First-principles data

compound; space group; case; functional; remark; result; lab value
gaseous Re(SiH3)F5; -; -; ωB97M-V//ωB97X-D3(BJ); -; multiplicity of the electronic ground state 2; -
amorphous In-Ga oxide (In:Ga = 3:1); -; "O atom (bonded to 4 In; to 3 In without the defect; 3.54 Å from the defect) at an O vacancy holding one H (charge -1; as H on metal; the missing O was bonded to 3 In and 1 Ga; nearest metals Ga at 1.3 Å, In at 1.7 Å, In at 2.6 Å, In at 2.6 Å and In at 3.7 Å)"; DFT-r2SCAN; "such values missed their lab check; a learned potential made the glass; metals trap two of the electrons, and in HSE06 such forms are almost never as stable as charge +1"; "nuclear quadrupole coupling constant C_Q of ¹⁷O -2.54 MHz; electric-field-gradient (EFG) asymmetry η 0.55"; -
O_N substitutional defect in the TiN(001)/m-HfO₂(010)/TiN(001) heterostructure; -; in the electrode's outer plane at interface 1, at a site bonded to 5 Ti, 9.4×10¹³ per cm²; DFT-PBEsol; "one site in one model; only its sign was checked against measurements"; change in the barrier to electrons at the gate electrode (positive when the effective work function goes up) -0.06 eV; -
the Σ49 (9-14)[11-2] symmetric tilt grain boundary in fcc Ir; -; -; DFT-PBEsol; "not checked against measurements; the work of separation may be too high; may not be converged"; W_sep 4.94 J/m2; -
process RuH(PF₃)₃(g) + e⁻ → Ru(PF₃)₃(g) + H⁺(g) + 2e⁻; -; -; B2GP-PLYP-D3(BJ)//ωB97X-D3(BJ); "not checked against measurements; a ground state's spin is unsure"; thermodynamic threshold energy at 0 K 16.16 eV; -
cubic Co; Fm-3m; neutral cobalt vacancy (VCo), ferromagnetic; PBEsol on rescaled RPBE geometries; not checked against measurements; energy of formation 2.01 eV; Co (fcc, Fm-3m): vacancy formation energy = 1.25 eV (polycrystal, 833 to 1333 K, inferred from quenched-in internal friction, attribution to single vacancies uncertain, quenching)
a-In–Ga–Zn–O with cation ratio In:Ga:Zn = 4:1:1; -; "O atom (bonded to 4 In; 2.99 Å from the defect) at an O vacancy (charge 0; the missing O was bonded to 3 In and 1 Zn; nearest metals Zn at 1.9 Å, In at 2.0 Å, In at 2.1 Å, In at 2.3 Å and In at 3.7 Å)"; DFT-r2SCAN; "such values missed their lab check; a learned potential made the glass; it may ionize in a larger cell"; "nuclear quadrupole coupling constant C_Q of ¹⁷O 1.46 MHz; electric-field-gradient (EFG) asymmetry η 0.78"; -
bare Si0.5Ge0.5(100), with buckled dimers (p(2×2)); -; one impact of a neutral 25 eV Ar atom, incident along the normal, aimed at a point 0.1 Å from the highest Si atom, on a line that passes 0.10 Å from Si 0.9 Å below the top and 1.97 Å from Ge 3.1 Å below the top, slab at 0 K, depths below the host's highest atom, negative above it; r²SCAN molecular dynamics; one trajectory, not a mean; "ΔE_pot(t = 275.6 fs) 12.79 eV; ΔE_pot(t = 443.5 fs) 12.22 eV"; -
the reaction Ru(CH3)(Cp)* → Ru(CH3)* + (Cp)* on Ru(0001); -; -; rev-vdW-DF2; "this method missed its lab check; DFT didn't follow the whole path"; activation energy from the adsorbed reactant 0.44 eV; -
gas-phase dissociative ionization e⁻ + PGMEA → CH3OCH2CH(O)CH3 + CH3CO⁺ + 2 e⁻; -; parent molecule: 1-methoxy-2-propyl acetate; B2GP-PLYP-D3(BJ)//ωB97X-D3(BJ); this method's mean absolute error is over its lab check's limit; thermodynamic threshold energy at 0 K 11.14 eV; -
gaseous MgCl(OH); -; name: chloro(hydroxo)magnesium; binary-encounter-Bethe (BEB) theory on Hartree-Fock orbitals with an ωB97M-V threshold; not checked against measurements; "k_ion (Maxwellian electrons, k_BT = 2 eV) 1.8e-16 m³/s; k_ion (Maxwellian electrons, k_BT = 3 eV) 1.7e-15 m³/s; k_ion (Maxwellian electrons, k_BT = 5 eV) 1.1e-14 m³/s; k_ion (Maxwellian electrons, k_BT = 10 eV) 5.7e-14 m³/s"; -
free pair of neutral zinc and molybdenum atoms; -; lowest electronic state found, spin-unrestricted; scalar-relativistic r²SCAN; -; "excess of α over β electrons at an interatomic distance of 1.3 Å 2; excess of α over β electrons at an interatomic distance of 1.4 Å 2; excess of α over β electrons at an interatomic distance of 1.5 Å 4; excess of α over β electrons at an interatomic distance of 1.6 Å 4; excess of α over β electrons at an interatomic distance of 1.8 Å 6; excess of α over β electrons at an interatomic distance of 2 Å 6"; -
cubic aluminum antimonide AlSb; F-43m; Frank partial bounding an extrinsic stacking fault, Burgers vector 1/3⟨111⟩, line along ⟨110⟩, fault plane (111), lowest core structure found, dipole array with cores 23 Å apart; HSE06 on r²SCAN geometries; "not checked against measurements; a split core, whose energy depends on the cell"; total energy per unit length of dislocation line, E_core + E_el + E_SF, Al/Sb core average 0.823 eV/Å; -
free pair of neutral argon and lutetium atoms; -; lowest electronic state found; scalar-relativistic r²SCAN; -; "splitting between the two lowest-energy electron configurations found (R = 2.2 Å) 0.06 eV; splitting between the two lowest-energy electron configurations found (R = 2.6 Å) 0.04 eV; splitting between the two lowest-energy electron configurations found (R = 2.8 Å) 0.06 eV; splitting between the two lowest-energy electron configurations found (R = 3 Å) 0.07 eV; splitting between the two lowest-energy electron configurations found (R = 3.25 Å) 0.06 eV; splitting between the two lowest-energy electron configurations found (R = 3.5 Å) 0.05 eV"; -
an isolated pair of neutral Ir and Bi atoms; -; lowest electronic state found, relative to the separate atoms; scalar-relativistic PBE0; not checked against measurements; "pair potential V(r) at r = 1 Å 386.0 eV; pair potential V(r) at r = 1.1 Å 247.4 eV"; -
cubic Ag; Fm-3m; tungsten replacing silver at the intrinsic stacking fault on the (111) plane; DFT-r2SCAN; not checked against measurements; "segregation energy at the site closest to the fault plane (negative = bound) 0.041 eV; segregation energy at the lowest-energy site near the fault (negative = bound) 0.004 eV"; -
perovskite phase of LaScO₃; -; (001) film at +3% biaxial strain, space group P21/m, pseudocubic axes a ≤ b, single domain at 0 K and fixed strain; DFT (LDA); not checked against measurements; "relative permittivity normal to the film between −1 and +1 MV/cm 27.8; out-of-plane ΔP at 1 MV/cm 2.37 μC/cm²; volumetric energy storage density (ESD) at 1 MV/cm applied across the film thickness 1.19 J/cm³"; -
gas-phase dissociation SnMe(NH2) → SnMe + NH2; -; -; B2GP-PLYP-D3(BJ)//ωB97X-D3(BJ); not checked against measurements; 0 K bond dissociation energy 3.24 eV; -
orthorhombic ruthenium antimonide RuSb; Pnma; r2SCAN structure, axes b < a < c; HSE06 + Boltzmann transport with a constant relaxation time; "the same calculation in r2SCAN missed its lab check on Hall coefficients for a constant mean free path; a component's sign depends on the scattering that is assumed"; "ordinary low-field Hall coefficient R_H for B ∥ a at 295 K (negative for electrons) 1.92 ×10⁻¹⁰ m³/C; low-field Hall coefficient R_0 for H ∥ b at T = 295 K -2.89 ×10⁻¹⁰ m³/C; ordinary weak-field Hall coefficient at 295 K with the field along the c axis (negative for electron-like carriers) 0.667 ×10⁻¹⁰ m³/C; orientationally averaged weak-field ordinary Hall coefficient at 295 K -0.100 ×10⁻¹⁰ m³/C"; -
an isolated pair of neutral Ag and Ta atoms; -; lowest electronic state found, relative to the separate atoms; scalar-relativistic LDA; "not checked against measurements; lacks spin-orbit coupling, which matters here"; "pair potential V(r) at r = 1.8 Å 4.222 eV; pair potential V(r) at r = 2 Å 0.194 eV; pair potential V(r) at r = 2.2 Å -1.511 eV; pair potential V(r) at r = 2.4 Å -2.125 eV"; -
alpha-NbO₂; I4₁/a; bromine-for-oxygen substitution (BrO), on the 16f site with 3 Nb neighbours at a mean 2.04 Å; DFT-HSE06; "a lower state may be missing; this method missed its lab check"; "(0/+) charge transition level above the VBM 1.05 eV; (0/+) charge transition level below the CBM 0.46 eV"; -
polar orthorhombic (Pca21) HfO2 with Ca on 3.12% of the cation sites and compensating vacancies on 1.56% of the O sites; -; (111) film at -3% biaxial strain, one quasi-random Hf31CaO63 cell, single domain, axis 1 the long one and 3 along the polarization as counted from fluorite; DFT (LDA); not checked against measurements; piezoelectric modulus d33,f of a laterally clamped film along the surface normal -3.69 pm/V; -
amorphous phase of Zn₂SiO₄; -; reaction Si-O + HF → Si-F + H-O of one molecule with one Si-O bond, lowest found in a search over such bonds; r²SCAN on r²SCAN+rVV10 geometries; "barely checked against measurements; a learned potential made the glass; probably about 0.2 eV too low, to judge by coupled cluster on molecules; the search is unsure in glasses with a metal; the molecule may have easier ways to react; a higher saddle may lie on the way"; reaction barrier measured from the free molecule and the empty glass -0.42 eV; -
BN; F-43m; vacancy of N, charge +2, spin 1/2, about Td symmetry, nucleus: N with 4 B at 1.54 to 1.57 Å, 3.78 Å from the atom with the most spin, mean of 12 alike; r²SCAN on HSE06 geometries; -; "C_Q(¹⁴N) 0.14 MHz; N↑ − N↓ in the atom's Voronoi cell 0.002 electrons"; -